When tetragonal InMoHf2 (No. 123) is calculated with DFT-HSE06, the density of states within about 0.2 eV of the Fermi level is 0.350 states/eV per atom and the mean Fermi velocity is 6.078 10⁵ m/s.
We ran r2SCAN+SOC on Cr3Si-type AlNb3 (pressurized to 1.5 GPa) and found that its density of states within about 0.2 eV of the Fermi level is 1.470 states/eV per atom.
When hexagonal Zr2S (No. 194) is calculated with DFT-r2SCAN, the density of states within about 0.2 eV of the Fermi level is 0.386 states/eV per atom.
When trigonal Cu2MgBaP2 (No. 164) (+3% biaxial strain in (10-10), no Poisson relaxation) is calculated with DFT-r2SCAN, the density of states within about 0.2 eV of the Fermi level is 0.090 states/eV per atom, the energy relative to the unstrained cell is 17.10 meV/atom and the mean in-plane stress, positive in tension is 4.695 GPa.
When rhombohedral Mo2Ti3C2N3 (No. 160) (pressurized to 4 GPa) is calculated with rSCAN, the density of states within about 0.2 eV of the Fermi level is 0.420 states/eV per atom.
When cubic HgCa3O (No. 221) (constrained to the Ca3ZnO lattice) is calculated with DFT (LDA), the density of states within about 0.2 eV of the Fermi level is 0.669 states/eV per atom.
We ran DFT-HSE06 on monoclinic Mo6WTa2 (No. 12) (uniaxial [001] strain of -2%) and found that its density of states within about 0.2 eV of the Fermi level is 0.382 states/eV per atom, its energy relative to the unstrained cell is 6.498 meV/atom and its uniaxial stress, positive in tension is -6.643 GPa.
When CsCl-type ZrCu is calculated with DFT (LDA), the density of states within about 0.2 eV of the Fermi level is 1.335 states/eV per atom and the mean Fermi velocity is 3.104 10⁵ m/s.
We ran WC on Sc4PtZnAlGa (R3m) and found that its density of states within about 0.2 eV of the Fermi level is 0.560 states/eV per atom.
We ran DFT-PBEsol on Hf5C4O (R-3m) (-1% uniaxial strain along [11-20]) and found that its density of states within about 0.2 eV of the Fermi level is 0.269 states/eV per atom, its energy relative to the unstrained cell is 1.631 meV/atom and its uniaxial stress, positive in tension is -4.268 GPa.
We ran DFT (LDA) on hexagonal InCu2AgPd2 (No. 187) (pressurized to 4 GPa) and found that its density of states within about 0.2 eV of the Fermi level is 0.347 states/eV per atom.
When tetragonal GaCu2Fe (No. 123) is calculated with DFT-PBEsol, the density of states within about 0.2 eV of the Fermi level is 0.425 states/eV per atom, the mean Fermi velocity is 3.628 10⁵ m/s, the spin polarisation near the Fermi level is -17.51 %, the largest spin moment on one atom is 1.696 μB, the orbital moment of the most magnetic element is 0.036 μB and the shear modulus (Hill average) is 75.26 GPa.